DFT results

## Ta3SiBi2 (space group P-1)
r²SCAN results
volume: 22.6 Å³ per atom

## MgB4 (space group Pnma)
r²SCAN results
net magnetic moment: 0.00 μB per atom

## LiYbAlF6 (space group P-31c)
r²SCAN results
density: 4.98 g/cm³
energy above competing phases: -5 meV/atom
cohesive energy: 5.15 eV/atom

## MnFeB (space group P63mc)
GGA-PBEsol results
bulk modulus: 310 GPa

## CuGe2N3 (space group Cmc21), no spin
r²SCAN results
density: 6.19 g/cm³
cohesive energy: 4.36 eV/atom

## Fe4Be3Si (space group I4/mcm), (001) surface
GGA-PBEsol results
surface energy: 2.66 J/m²

## Th4FeC3 (space group Amm2)
r²SCAN results
formation energy: -0.17 eV per atom

## Cr2InAs3 (space group P21212)
r²SCAN+rVV10 results
volume: 20.3 Å³ per atom

## ZrTi2O2(130) surface (space group Cmmm)
r²SCAN results
surface energy: 1.77 J/m²

## Cd4Ta2O9 (space group P-3c1)
r²SCAN results
formation energy: -2.16 eV per atom

## Pb2S (space group P-3m1)
r²SCAN+rVV10 results
density: 9.14 g/cm³
energy above competing phases: 218 meV/atom
cohesive energy: 3.32 eV/atom
states at Fermi level: 0.51 per eV per atom

## Sr5O4 (space group Pmmn)
r²SCAN results
formation energy: -2.61 eV per atom

## Fe6Al9Ge (space group P4mm)
GGA-PBEsol results
density: 5.53 g/cm³
energy above competing phases: 5 meV/atom
states at Fermi level: 0.25 per eV per atom

## Fe21Al9O40 (space group C2)
r²SCAN+U results
net magnetic moment: 0.30 μB per atom

## Hf4Mo3Mn5 (space group P-6m2), double counting: fixed, kelvin: 600
PBEsol+DMFT at 600 K with a fixed double counting results
magnetic ions' share of the states at the poorer edge of the gap by DMFT, taken as 0 if there is no gap or a wide band sets it: 0.00 %

## TlOsO3 (space group P1)
r²SCAN results
formation energy: -1.07 eV per atom

## Sc2S3 (space group Pbcn)
r²SCAN+rVV10 results
net magnetic moment: 0.00 μB per atom

## Mo2Fe2SiAs (space group Pmc21)
r²SCAN results
largest atomic moment: 2.58 μB
magnetisation: 0.00 T
size of the spin polarisation at Fermi level: 0.00 %
lead of parallel spins over the best other order: -43 meV per magnetic atom

## RuWO5 (space group P21/c)
r²SCAN+rVV10 results
density: 7.85 g/cm³
energy above competing phases: 75 meV/atom
cohesive energy: 5.98 eV/atom

## Cd3In4Se9(20-1) surface (space group C2)
r²SCAN+rVV10 results
remark: may be polar
surface energy: 0.66 J/m²

## V4Mo2O13 (space group P1)
r²SCAN+U results
volume: 12.4 Å³ per atom

## Co2SnF6 (space group C2/c)
r²SCAN+U+rVV10 results
volume: 12.6 Å³ per atom

## MnPdGe2 (space group Pmn21)
r²SCAN results
volume: 15.8 Å³ per atom

## Cu5AlO4 (space group P-1)
r²SCAN results
formation energy: -1.18 eV per atom